First-principles data

Crystal	Space group	Theory	ΔE_f [eV/atom]
NaNi2O3	P2/m	r²SCAN+U	-1.19
monoclinic InIr2Te4	C2/m	r²SCAN+rVV10	-0.23